Crystal  Space group  Theory  Remark  ΔH<sub>f</sub> [eV atom⁻¹]
Sr2CaPt3Si6  C2/m  DFT-LDA  -  -0.80
ordered Ge<sub>0.8</sub>Si<sub>0.2</sub>  C2/m, no. 12  PET-OMat-S (machine-learned potential)  -  0.01
RhCu  P4/nmm, no. 129  TM  -  0.04
V<sub>4</sub>NiZn  P4/mmm, no. 123  RPA@r²SCAN  -  -0.06
InGa2Ge  Pmmm  DFT (PBEsol)  -  0.10
Ca<sub>2</sub>Zn<sub>4</sub>B<sub>4</sub>ON  Cmmm, no. 65  BEEF-vdW  -  -0.39
RhLi2Ga  P4/mmm  SCAN  doubtful: it includes the strain energy of another functional's geometry  -0.47
Ba<sub>2</sub>SrIn<sub>4</sub>O<sub>9</sub>  R32, no. 155  SevenNet-l3i5 (machine-learned potential)  -  -1.95
Zn3InGaSe6  R3m  DFT-LDA  doubtful: the cells may differ in a second way, such as a distortion that only some of them made, so their differences needn't come from the stated change  -0.51
Sr2BiSbO6  R-3  r²SCAN+rVV10  -  -2.30
AuPO<sub>4</sub>  C2/c, no. 15  DFT (PBEsol)  -  -1.37
HfPt<sub>2</sub>Ge<sub>3</sub>  Pm, no. 6  PET-OMat-S (machine-learned potential)  doubtful: it relaxed to a cell whose proportions differ from the given one's by over 8%  -0.35